DFT results

Formula	Case	Theory	Shortest adsorbate–surface C–Cu distance [Å]
3-hexyne adsorbed on bare Cu(111)	coverage 0.67 per nm², intact	vdW-DF2	2.15